Simulation summary

| Crystal | Symmetry | Case | Theory | Result |
|---|---|---|---|---|
| ZrWSi | Pnma, #62 | - | DFT-PBE | E_form -0.65 eV atom⁻¹ |
| CoThI5Br | P-1, #2 | - | r2SCAN+U | largest atomic magnetic moment 2.65 μB; net magnetization 0.00 T; energy of the lowest non-ferromagnetic order relative to the ferromagnetic state -1 meV per magnetic atom |
| Rb5AuSn4 | P-1, #2 | - | DFT-r2SCAN | ρ 4.10 g/cm3; decomposition energy (negative if stable) 33 meV per atom; E_coh 2.35 eV atom⁻¹ |
| Bi4Co3MnO12 | P1 | - | DFT-r2SCAN | cell volume per atom 11.7 Å^3/atom |
| Li2MnSiO4 | Cmc21, #36 | - | DFT-PBE | theoretical direct gap Eg^dir 2.05 eV |
| K2CuInP2 | Ibam, #72 | - | DFT-HSE06 | theoretical direct gap Eg^dir 1.09 eV |
| Ta4NiP | P4/mcc, #124 | - | DFT-r2SCAN | shear modulus 124 GPa; E-modulus 316 GPa |
| Cr2P | P-62m | no spin | DFT-r2SCAN | ρ 6.60 g/cm3; E_coh 3.60 eV atom⁻¹; N(EF) 1.168 per eV per atom |